Calculated properties

Formula & Space group & Functional & Incompressibility [GPa] \\
\hline
orthorhombic CHfNNb & Pmma & GGA-PBEsol & 283 \\
monoclinic In$_3$MgSr$_2$ & Cm & MACE-MPA-0 (machine-learned potential) & 29 \\
tetragonal H$_2$SSr$_2$ & I4/mmm & GGA-PBEsol & 47 \\
trigonal Ti$_2$V & P-3m1 & GGA-PBEsol & 135 \\
orthorhombic Ag$_2$CdPbSe$_2$Te$_2$ & Fmm2 & PET-OMAD-S (machine-learned potential) & 43 \\
orthorhombic ordered Sr$_{0.5}$Ca$_{0.5}$PbO$_3$ & Pmc2$_1$ & SevenNet-0 (machine-learned potential) & 102 \\
orthorhombic ordered Ga$_{1.5}$Al$_{0.5}$PN & Pmm2 & PET-OMat-S (machine-learned potential) & 107 \\
cubic Cu$_3$Ti & Pm-3m & SevenNet-0 (machine-learned potential) & 86 \\
cubic AlCo$_4$Nb & F-43m & PET-OMat-S (machine-learned potential) & 205 \\
tetragonal ordered MgSn$_{0.5}$Si$_{0.5}$P$_2$ & I-4 & GGA-PBEsol & 68 \\
tetragonal CCoPdY$_2$ & P4/mmm & PET-OMat-S (machine-learned potential) & 112 \\
Pt2PdB & Imma & PET-MAD-S 1.6 (machine-learned potential) & 169 \\
rhombohedral AlGaTe$_3$ & R3c & r²SCAN & 56 \\
CsAg3Br4 & Pm-3m & LDA & 38 \\
cubic CuIrSc$_2$ & Fm-3m & r²SCAN & 136 \\
BeCuInSe3 & Cm & r²SCAN & 66 \\